crystal; space group; case; theory; remark; result
Ge3Si3C2; R3m; -; DFT (LDA); -; DOS near E_F (about ±0.4 eV) 0.169 states/eV per atom
Ti2CN; C2/m; O dopant on a N site, 25% O doping; PBE+U; -; DOS near E_F (about ±0.4 eV) 0.342 states/eV per atom
Co3Cu; P-6m2; Ni dopant on a Co site (next to 12 Co), 16.7% Ni doping; WC; -; "DOS near E_F (about ±0.4 eV) 1.030 states/eV per atom; spin polarization P close to the Fermi level -63.27 %; total spin moment per cell 8.849 μB; largest atomic spin magnetic moment 1.717 μB"
C15 ZrV2; Fd-3m; neutral Zr antisite on the vanadium site, cell size N_atoms = 24; DFT-r2SCAN; -; DOS near E_F (about ±0.4 eV) 1.619 states/eV per atom
TaC (tantalum carbide); I4/mmm; F dopant on a C site, biaxial ε_∥ = -2% on (001), doping level 1/16; DFT (LDA); doubtful: the k-mesh, or the interpolation on it, may be too coarse; DOS near E_F (about ±0.4 eV) 0.307 states/eV per atom
Hf2ZrTi4N7; I4mm; Cl dopant on a N site (site 5 of 7), 14.3% Cl doping; DFT-r2SCAN; -; DOS near E_F (about ±0.4 eV) 0.398 states/eV per atom
Hf2CuAl3; Cm; neutral Hf monovacancy (site 2 of 2), cell size N_atoms = 36; DFT-PBE; -; DOS near E_F (about ±0.4 eV) 0.399 states/eV per atom
Tc; Fm-3m; Ru substituting for Tc, 1 in 27; DFT-PBEsol; -; DOS near E_F (about ±0.4 eV) 1.087 states/eV per atom